Fr2KCdF6 (I4/m) | HSE (remark: doubtful: the average over energy may be far from the value at the Fermi level itself, and can even change the other way) | density of states within about 0.4 eV of the Fermi level: 0.534 states/eV per atom
Ta5Sb (P2/m) | GGA-PBEsol | density of states within about 0.4 eV of the Fermi level: 0.698 states/eV per atom
Nb3Si2 (P4/mbm) | LDA | density of states within about 0.4 eV of the Fermi level: 0.601 states/eV per atom
(11-20)-oriented potassium azide surface (R-3m), 10.3 Å slab | mBEEF | ionization potential: 5.14 eV